Simulation summary

Within DFT (r2SCAN), AgSn2Te3 in Immm is found to have a theoretical electronic band gap of 0.0 eV.
NbThC2 in Pnma, no. 62 was studied in r2SCAN+rVV10, where its E_f equals -0.6 eV/atom.
Within DFT (r2SCAN), LuGe2 in Cmcm, no. 63 is found to have an E_f of -0.6 eV/atom.
PtDySi in Pnma, no. 62 was studied in DFT (r2SCAN), where its minimum over directions of the r2SCAN phonon-limited resistivity ρ at 300 K equals 23.40 micro-ohm cm.
Within DFT (r2SCAN), Ti2Ca3O7 in I4/mmm, no. 139 is found to have an ε_∞ (r2SCAN) of 4.95.
Within DFT (r2SCAN), the (103) surface of SrZnAsF in P4/nmm is found to have a surface energy per unit area of 0.7 J/m².
SnMnZnO4 in P4122, no. 91 was studied in DFT (r2SCAN), where its maximum local moment m_max equals 4.03 Bohr magnetons, its saturation magnetic polarisation J_s equals 0.00 T and its energy by which FM order is favored over the best competing order equals -22 meV per magnetic atom.
A (10-11)-oriented surface of mu-Fe6Ta7 was studied in DFT (r2SCAN), where its surface energy per unit area equals 2.9 J/m².
RuW3Ta4 in Im-3m, no. 229 (spin-orbit: if heavy) was studied in Ziman's formula (on r2SCAN's electron-phonon coupling, with PBEsol's spin-orbit correction), where its phonon-limited TCR at 300 K (r2SCAN, including any SOC correction) equals 0.365 % per K.
Within r2SCAN+DMFT at 600 K with a fixed double counting, o-triiron boride is found to have a relative resistivity variation (assumed scattering rate 1/τ → 0.1/τ) of 6 % and a κ_e(600 K) from paramagnetic DMFT of 14.6 W m-1 K-1.
NiMnF6 in R-3 was studied in r2SCAN+U, where its magnetization M equals 0.6 μB per atom. In the lab, NiMnF6 (R-3) shows a saturation moment per atom of 0.569 μB (LiSbF6 type, 4.2 K, magnetization vs 1/H).
Within r2SCAN+rVV10, bismuth monotelluride in Fm-3m, no. 225 is found to have an ω_p (E ∥ a) of 10.37 eV, an intraband plasma frequency for b-axis polarisation of 10.37 eV, a c-axis plasma energy ħω_p of 10.37 eV and a largest principal value of the plasma frequency tensor of 10.37 eV.
Within r2SCAN+rVV10, Au2PbF8 in P-1, no. 2 is found to have a mass density of 8.16 g/cm3, an energy relative to competing phases of 122 meV per atom and a cohesive energy of 3.12 eV/atom.
ZrCa6O8 in Fm-3m, no. 225 was studied in DFT (r2SCAN), where its elastic shear modulus equals 73 GPa and its E equals 179 GPa.
Within DFT (r2SCAN), Ir2Zr2Ca in I4/mmm, no. 139 is found to have a mass density of 10.11 g/cm3, an energy relative to competing phases of 166 meV per atom, a cohesive energy of 6.14 eV/atom and a total DOS at the Fermi energy of 0.64 per eV per atom.
Within DFT (r2SCAN), Ta2RuO7F in Cmmm, no. 65 (remark: without scattering by spins) is found to have a κ_lat along the a axis at 300 K from the phonon Boltzmann equation in r2SCAN of 12.10 W m-1 K-1, a lattice thermal conductivity along the b axis at 300 K (BTE, r2SCAN) of 13.34 W m-1 K-1, a lattice thermal conductivity along [001] at 300 K obtained by solving the BTE with r2SCAN force constants of 17.26 W m-1 K-1, an isotropic average of the lattice thermal conductivity tensor at 300 K without isotopic disorder (phonon Boltzmann equation, r2SCAN meta-GGA) of 14.28 W m-1 K-1 and a phonon thermal conductivity κ_ph in the direction where it is highest, from the Boltzmann equation with r2SCAN at 300 K of 17.26 W m-1 K-1.
Within hybrid DFT (HSE06), ScYSrTe4 in P2/m, no. 10 is found to have a V/N of 35 Å^3/atom.
Within hybrid DFT (HSE06), Nb6Sr14O29 in P1, no. 1 is found to have a theoretical E_g (direct) of 4.93 eV.
Within r2SCAN with the coupling to phonons, Ti2SiC MAX phase is found to have a linear specific heat coefficient γ_el (r2SCAN, incl. any SOC correction) of 4.97 mJ/(mol K²).
Mn3Pt in P63/mmc was studied in r2SCAN+DMFT at 600 K with a fixed double counting, paramagnetic, with an assumed rate for phonons, where its ρ_DMFT(600 K) equals 137 micro-ohm cm and its S(600 K) from paramagnetic DMFT equals -4 μV/K.
GaSiP in Imm2, no. 44 was studied in r2SCAN+rVV10, where its elastic shear modulus equals 61 GPa and its E equals 149 GPa.
Within DFT (r2SCAN), Ca2P2Se6 in P21/c is found to have a splitting between the lowest and next conduction bands at the conduction band minimum of 0.32 eV, a minimum energy spacing between the highest and second-highest valence bands near the band edge of 0.00 eV, a hole effective mass in the lightest direction of 1.08 m0, a hole effective mass in the heaviest direction of 3.30 m0, an absolute VBM offset between spin channels of 0.00 eV and an energy separation between the highest and second-highest valence bands at the VBM k-point of 0.24 eV.
Within PBEsol, with the gap widened to HSE06's, AlIn3P4 in I-42m, no. 121 (carriers: holes) is found to have an ε_∞ (scissor-corrected to the HSE06 gap) of 8.6 and a static permittivity ε_s (HSE06-corrected band gap) of 11.5.
A (001)-oriented surface of SbAsSe3 in Pnma, no. 62 was studied in r2SCAN+rVV10, where its ionisation energy equals 5.3 eV.
Sn2AlZr5 in I4/mcm, no. 140 (wavelength: 633, thickness: 10) was studied in DFT (PBEsol), where its CIE 1976 colour parameter b* equals 1, its C* (CIE L*C*h) equals 1, its solar absorptance of a flat surface equals 46 %, its daylight transmittance at a film thickness of 10 nm equals 27 %, its spectral width of the hyperbolic region equals 0.00 eV and its reflectance difference between polarizations at 633 nm equals 5 points.
Within a learned potential, quasi-harmonic to first order, on a structure that the potential relaxed and DFT didn't, AlCu2S3 in Cc, no. 9 is found to have an average linear thermal expansion coefficient at 300 K (machine-learning potential) of 6.6 ppm/°C, a linear thermal expansivity α averaged over 300–1000 K with a machine-learned force field of 7.6 ppm/°C, a Grüneisen parameter γ at 300 K (MLIP) of 0.833 and a thermal pressure coefficient at 300 K from a machine-learning potential of 1.67 MPa/K.
Bi2Y3Te in Immm, no. 71 (wavelength: 1550, thickness: 10) was studied in r2SCAN, for the best-conducting or the mean polarisation, where its lowest plasmon excitation energy (polarization-averaged or polarized along the best-conducting direction) equals 1.02 eV.
Re2NdGe2 in C2/m, no. 12 was studied in DFT (r2SCAN), where its Drude plasma frequency calculated with r2SCAN equals 2.37 eV, its line resistivity at 8 nm linewidth and 300 K (square cross-section, r2SCAN) equals 76.2 micro-ohm cm, its phonon-limited resistivity at 77 K from the Ziman formula (r2SCAN) equals 12.27 micro-ohm cm, its r2SCAN Drude scattering time τ at 300 K equals 12.2 fs, its phonon-limited (1/ρ)(dρ/dT) at T = 300 K equals 0.357 % per K and its maximum-to-minimum directional resistivity ratio from the r²SCAN functional equals 5.69.
Within r2SCAN+D4, hexagonal gallium monotelluride in P63/mmc, no. 194 is found to have a magnetization M of 0.0 μB per atom.
In2PbO5 in Pnma, no. 62 (temperature: 300) was studied in Boltzmann equation in r2SCAN, where its BTE-calculated mean phonon thermal conductivity κ_ph at 300 K using the r²SCAN functional equals 1.92 W m-1 K-1, its minimum over directions of the r2SCAN lattice thermal conductivity (LTC) at 300 K equals 1.16 W m-1 K-1, its max/min LTC anisotropy at 300 K (DFT-r2SCAN + BTE) equals 2.34, its average frequency-normalised phonon linewidth at 300 K (Boltzmann transport, r2SCAN) equals 5.98 % and its off-diagonal fraction κ_OD/κ_L at 300 K (BTE, r2SCAN) equals 22.25 %.
Within hybrid DFT (HSE06), Sc2Te3 in R-3c (temperature: 300) is found to have a c-axis lattice thermal conductivity at 300 K from the Boltzmann transport equation with HSE06 of 5.24 W m-1 K-1.
Ti2PbO6 in C2/m, no. 12 was studied in hybrid DFT (HSE06), where its V/N equals 12 Å^3/atom.